Simulation summary

CuPt-type InGaP2, (11-20)-oriented surface, 10.0 Å film
functional: rSCAN
ionization energy: 5.52 eV

MnNiP2S6 (C2), 2D form, 1 layer
functional: rev-vdW-DF2
ionization energy: 5.37 eV

In5GaN6 (P31m), (10-10) surface, 5.2 Å film
functional: r²SCAN+D3(BJ)
ionization energy: 5.13 eV

zinc-blende MgSe (F-43m), (110)-oriented surface, 10.5 Å film
functional: rSCAN
ionization energy: 6.43 eV

zinc-blende InP, (110)-oriented surface, 16.6 Å film
functional: GGA-PBE
ionization energy: 5.16 eV
experiment: ionisation energy = 5.69 eV (zincblende, (110) face, 300 K, photoemission)

GaAlPSb (R3m), (11-20)-oriented surface, 4.1 Å film
functional: DFT-LDA
ionization energy: 5.40 eV

Zr3Cl2F4, sheet
functional: GGA-PBE
ionization energy: 4.47 eV

MoSSe (P3m1), 2D form, 2 layers
functional: r²SCAN+rVV10
ionization energy: 5.99 eV

zircon-type LuVO4, (110)-oriented surface, 5.0 Å film
functional: BLYP
ionization energy: 7.23 eV

MgZn2O3 (P3m1), (11-20)-oriented surface, 8.2 Å film
functional: PBE+D3(BJ)
ionization energy: 5.62 eV

hexagonal ZnTiO3, (0001)-oriented surface, 9.2 Å film
functional: HSE
ionization energy: 7.56 eV

KLuS2 (R-3m), (11-20)-oriented surface, 4.0 Å film
functional: GGA-PBE
ionization energy: 5.36 eV